DFT results

formula & case & method & remark & κL at 300 K with 1 × 10¹⁷ defects/cm³ [W/m·K] & lattice thermal conductivity at 300 K for a defect concentration of 1 × 10¹⁸ cm⁻³ [W/m·K] & phonon contribution to the thermal conductivity at 300 K with 1 × 10¹⁹ defects per cm³ [W/m·K] & phonon thermal conductivity at 300 K and a defect density of 1 × 10²⁰ cm⁻³ [W/m·K] \\
\hline
4H-SiC & magnesium on the carbon site (Mg(C)), 4H, C k site, charge state +2, 2 unpaired electrons, off-site Mg, free-carrier scattering neglected, directionally averaged & PBEsol (partly with r²SCAN force constants) + T-matrix and Boltzmann transport & the same calculation in r2SCAN missed its lab check on dopants that give free carriers; the defect's scattering is probably a little low; leaves out scattering by the defect's spin or reorientation; may not be converged in the phonon mesh; from a small supercell, whose images affect the defect strongly & 423 & 404 & 309 & 141 \\